crystal  symmetry  system  method  remark  result
Zn3Ni2Ge  No. 227  -  Meep, on r2SCAN  -  ER of the wire-grid polarizer (WGP) at 248 nm 26.7 dB; WGP transmittance at 248 nm 49 %
Hf3CaN4  No. 12  -  Meep, on r2SCAN  -  ER of the wire-grid polarizer (WGP) at 248 nm 20.4 dB; WGP transmittance at 248 nm 53 %
MnVO4  Cmcm  -  Meep, on r2SCAN with the gap of HSE06  -  ER of the wire-grid polarizer (WGP) at 248 nm 9.6 dB; WGP transmittance at 248 nm 71 %
Cu2MnTe3  P21/m  gap: HSE06, wavelength: 248, period: 100, width: 30, height: 150  an index that was given by hand  with an index that was given by hand  ER of the wire-grid polarizer (WGP) at 248 nm 28.0 dB; WGP transmittance at 248 nm 45 %; refractive index n of the film at 248 nm 1.98; imaginary refractive index k of the film at 248 nm 2.10
Cu2MgSnSe4  I-4  -  Meep, on r2SCAN with the gap of HSE06  -  ER of the wire-grid polarizer (WGP) at 248 nm 37.8 dB; WGP transmittance at 248 nm 43 %
V3Rh2GaO12  No. 2  -  Meep, on r2SCAN+U with the gap of HSE06  -  ER of the wire-grid polarizer (WGP) at 248 nm 14.9 dB; WGP transmittance at 248 nm 60 %
orthorhombic Ni3As2O8  -  gap: G0W0, wavelength: 248, period: 100, width: 30, height: 150  Meep, on r2SCAN+U with the gap of VASP's G₀W₀@r2SCAN  -  ER of the wire-grid polarizer (WGP) at 248 nm 8.0 dB; WGP transmittance at 248 nm 75 %
ScV2O6  Cm  -  Meep, on r2SCAN+U with the gap of HSE06  -  ER of the wire-grid polarizer (WGP) at 248 nm 28.5 dB; WGP transmittance at 248 nm 43 %
Ta6C3N  No. 146  -  Meep, on r2SCAN  -  ER of the wire-grid polarizer (WGP) at 248 nm 34.0 dB; WGP transmittance at 248 nm 44 %
Mn8Co  I4/mmm  -  Meep, on r2SCAN  -  ER of the wire-grid polarizer (WGP) at 248 nm 28.3 dB; WGP transmittance at 248 nm 49 %
Fe2Y2Si2C  No. 12  gap: HSE06, wavelength: 248, period: 100, width: 30, height: 150  Meep, on PBEsol  -  ER of the wire-grid polarizer (WGP) at 248 nm 32.4 dB; WGP transmittance at 248 nm 44 %
SrHgSn  P63mc  -  Meep, on r2SCAN+rVV10  -  ER of the wire-grid polarizer (WGP) at 248 nm 19.0 dB; WGP transmittance at 248 nm 45 %
Ni4Zr3As4  No. 71  -  Meep, on r2SCAN  -  ER of the wire-grid polarizer (WGP) at 248 nm 36.8 dB; WGP transmittance at 248 nm 43 %
CuAg6F12  No. 148  -  Meep, on r2SCAN  -  ER of the wire-grid polarizer (WGP) at 248 nm 3.0 dB; WGP transmittance at 248 nm 63 %
ZnCd2MgTe4  No. 82  gap: HSE06, wavelength: 248, period: 100, width: 30, height: 250  Meep, on r2SCAN with the gap of HSE06  a lower bound  ER of the wire-grid polarizer (WGP) at 248 nm 62.9 dB
AgCuNd  No. 12  -  Meep, on r2SCAN  -  ER of the wire-grid polarizer (WGP) at 248 nm 17.4 dB; WGP transmittance at 248 nm 41 %
rhombohedral Al4C3  No. 166  gap: G0W0, wavelength: 248, period: 100, width: 30, height: 150  Meep, on r2SCAN with the gap of G₀W₀@r2SCAN  -  ER of the wire-grid polarizer (WGP) at 248 nm 15.4 dB; WGP transmittance at 248 nm 26 %
Sc4Sb3S  No. 65  -  Meep, on r2SCAN+rVV10  -  ER of the wire-grid polarizer (WGP) at 248 nm 26.8 dB; WGP transmittance at 248 nm 45 %
YAgSi  P-62m  -  Meep, on r2SCAN  -  ER of the wire-grid polarizer (WGP) at 248 nm 24.4 dB; WGP transmittance at 248 nm 45 %
Y6MnTe2  P-62m  -  Meep, on r2SCAN  -  ER of the wire-grid polarizer (WGP) at 248 nm 26.2 dB; WGP transmittance at 248 nm 44 %
RuSr3O6  No. 14  -  Meep, on r2SCAN  -  ER of the wire-grid polarizer (WGP) at 248 nm 1.5 dB; WGP transmittance at 248 nm 94 %
Tl12Sb  Im-3  -  Meep, on r2SCAN  -  ER of the wire-grid polarizer (WGP) at 248 nm 14.3 dB; WGP transmittance at 248 nm 42 %
α-Sc  -  -  Meep, on r2SCAN  -  ER of the wire-grid polarizer (WGP) at 248 nm 9.4 dB; WGP transmittance at 248 nm 35 %
L10 AlMn  -  -  Meep, on r2SCAN  -  ER of the wire-grid polarizer (WGP) at 248 nm 31.7 dB; WGP transmittance at 248 nm 45 %
Sb4Te2S  R-3m  -  Meep, on r2SCAN+D4  -  ER of the wire-grid polarizer (WGP) at 248 nm 18.3 dB; WGP transmittance at 248 nm 48 %
TaFeSr2O6  No. 14  gap: G0W0, wavelength: 248, period: 100, width: 30, height: 150  Meep, on r2SCAN with the gap of VASP's G₀W₀@r2SCAN  -  ER of the wire-grid polarizer (WGP) at 248 nm 27.9 dB; WGP transmittance at 248 nm 47 %
Bi2SnGa2  No. 139  -  Meep, on r2SCAN+rVV10  -  ER of the wire-grid polarizer (WGP) at 248 nm 18.3 dB; WGP transmittance at 248 nm 58 %
ZrCr6Si6  P6/mmm  -  Meep, on r2SCAN  -  ER of the wire-grid polarizer (WGP) at 248 nm 37.8 dB; WGP transmittance at 248 nm 43 %
Ni4SrO8  No. 166  -  Meep, on r2SCAN+U with the gap of HSE06  -  ER of the wire-grid polarizer (WGP) at 248 nm 25.4 dB; WGP transmittance at 248 nm 44 %
Cu2GeTe3  Imm2  -  Meep, on r2SCAN  -  ER of the wire-grid polarizer (WGP) at 248 nm 28.7 dB; WGP transmittance at 248 nm 44 %
Fe2K4O5  No. 14  gap: HSE06, wavelength: 248, period: 100, width: 30, height: 150  Meep, on r2SCAN with the gap of HSE06  -  ER of the wire-grid polarizer (WGP) at 248 nm 15.8 dB; WGP transmittance at 248 nm 55 %
Sc2HfTiSn2  P-4m2  gap: HSE06, wavelength: 248, period: 100, width: 30, height: 150  Meep, on r2SCAN  -  ER of the wire-grid polarizer (WGP) at 248 nm 32.9 dB; WGP transmittance at 248 nm 44 %